G₀W₀@r2SCAN predicts that Sr2CO4 (Pnma) has a computed band gap by G0W0 of 8.48 eV. r2SCAN+rVV10 gives the (0001) facet of LiMg2AsI2 (P-3m1, No. 164) (remark: may be polar) a surface energy of 1.06 J/m2. r2SCAN meta-GGA gives Ta4Ga2C3 (P-3m1) an energy of formation of -0.55 eV/atom. DFT (PBEsol) predicts that Ca20PbHgSn6As6Se18 (P-31m, No. 162) has a density of 4.62 g/cm³ and an energy above competing phases of 36 meV/atom. r2SCAN meta-GGA gives WPd3 (P63/mmc) (no spin) an energy of formation of 0.06 eV/atom. r2SCAN meta-GGA gives CuAl3O6 (Pna21) a density of 4.34 g/cm³, an energy above competing phases of 63 meV/atom and a cohesive energy of 5.75 eV/atom. r2SCAN meta-GGA predicts that chalcopyrite lithium gallium telluride has an electronic permittivity by r2SCAN of 6.63. r2SCAN+D4 predicts that the (0001) surface of Ga2GeSe4 (P-3m1) has an ionization energy of 4.93 eV.